Compound, Case, Method, Remark, "log10 of the net turnover frequency in s⁻¹ at 150 °C, neglecting competing reactions", "log10 of the net turnover frequency in s⁻¹ at 250 °C, neglecting competing reactions", "log10 of the net turnover frequency in s⁻¹ at 350 °C, neglecting competing reactions", "log10 of the net turnover frequency in s⁻¹ at 450 °C, neglecting competing reactions"
OH-terminated amorphous HfO2 (6.7 groups/nm²) bearing Ru(dmbd)(CO)2* formed from Ru(dmbd)(CO)3 by CO elimination, "reaction Ru(dmbd)(CO)2* + H2 → RuH(CO)2(dmbd·H)*, 10 Pa gas pressure, 1.19 nm² cell", transition-state theory on HSE06-D3(BJ)//r2SCAN+rVV10, not checked against measurements; one patch of a glass that a learned potential made; the precursor's own reaction is doubtful, -15.6, -12.1, -9.8, -8.2